transition-state theory on rev-vdW-DF2//r2SCAN+rVV10 run on bare (100) face of TiN, reaction Hf(MeCp)2Me2 → C14H19Hf* + H* (by C-H scission, on the surface's metal atoms; Hf(MeCp)2Me2 = dimethylbis(methylcyclopentadienyl)hafnium), 1.78 nm² cell, gas at 10 Pa (remark: this method missed its lab check on sticking probabilities; other bonds change too) finished: base-10 logarithm of the reverse rate coefficient in s⁻¹ at 250 °C = 3.8
transition-state theory on rev-vdW-DF2//r2SCAN+rVV10 run on clean tungsten (110) surface, reaction W(CO)6 → W(CO)5* + CO* at a full inhibitor layer of aniline (bound by aniline → C6H6N* + ½ H2; 2.7 per nm²), less one molecule per cell,, 1.48 nm² cell, gas at 10 Pa (remark: not checked against measurements; from a constrained structure, not a true saddle; other bonds change too; the top may be a constrained point on the way into the layer; with estimated vibrations) finished: base-10 logarithm of the reverse rate coefficient in s⁻¹ at 250 °C = -17.6